DFT results

1. amorphous Ta2O5 film surface with an areal OH density of 4.7/nm², butylphosphonic acid adsorbed, surface cell area 1.27 nm²: rev-vdW-DF2//r2SCAN+rVV10 (remark: not checked against measurements; one patch of a glass that a learned potential made; the slab has a lower form) molecular adsorption energy (negative if bound) -2.03 eV
2. H loss from CH3O* to give HCHO* and H* on the Si-terminated (10-11) facet of hexagonal-phase MoSi2: harmonic transition-state theory on optB88-vdW//rev-vdW-DF2 (remark: the same calculation in rev-vdW-DF2 missed its lab check on barriers; the surface itself rearranges) log10 of the forward rate constant in s⁻¹ (200 °C) -3.3, log10 of the forward rate constant in s⁻¹ (300 °C) -0.5, log10 of the forward rate constant in s⁻¹ (400 °C) 1.4, log10 of the backward rate constant in s⁻¹ (300 °C, per site at unit coverages) 1.1
3. a-InGaZnO (In:Ga:Zn = 5:1:6), O atom (neighbours In at 2.14 Å (which has 5 O), In at 2.14 Å (5 O), In at 2.20 Å (5 O), Zn at 2.33 Å (4 O); 2.58 Å from the defect) at an O vacancy holding two H (charge 0; as two H on metals; the missing O was bonded to 3 In; nearest metals In at 2.0 Å, In at 2.4 Å, In at 2.5 Å, In at 2.6 Å and In at 3.1 Å): HSE06 ΔSCF on r2SCAN geometries (remark: not checked against measurements; a learned potential made the glass; includes a lasting rearrangement of the glass) core-level O 1s binding-energy shift (relative to its element's mean in the defect-free film) 0.07 eV
4. B2Zr (#191), substitutional Ni on the B site (NiB), chemical potentials bounded by the elemental phases or spontaneous vacancy formation, competing compounds not considered: optB86b-vdW on r2SCAN geometries (remark: not checked against measurements; may not be converged with the cell's size) solution energy (Zr-rich, Ni from bulk Ni) 0.45 eV, solution energy (B-rich, Ni from bulk Ni) 2.03 eV
5. AlI3 (#14): rev-vdW-DF2 (remark: not checked against measurements) energy of formation (from solid Al and I₂ gas) -0.95 eV/atom
6. Ar–Hg pair (neutral atoms, isolated), most stable electronic state found, E = 0 for the dissociated atoms: scalar-relativistic MP2 (remark: not checked against measurements) interaction energy (0.45 Å apart) 2772.8 eV, interaction energy (0.5 Å apart) 2018.1 eV, interaction energy (0.6 Å apart) 1144.1 eV, interaction energy (0.7 Å apart) 678.5 eV, interaction energy (0.8 Å apart) 408.6 eV, interaction energy (0.9 Å apart) 253.4 eV
7. the gas-phase reaction Al(CH3CH(CH2)CH3)2(MeCp) → Al(CH3CH(CH2)CH3)(CH3CHCH2)(MeCp) + CH3: r2SCAN-D4//PBE0-D3(BJ) (remark: not checked against measurements) reaction enthalpy at 298 K 293.1 kJ/mol
8. RuH2(PF3)2 adsorbed on Al-terminated RuAl(100) precovered with 7.4 Al per nm², 1.07 nm² cell: r2SCAN+rVV10//rev-vdW-DF2 (remark: the same calculation in rev-vdW-DF2 missed its lab check on clean surfaces; an adsorbed state may be short-lived) change in adsorption energy from the clean surface (positive if weaker) 0.26 eV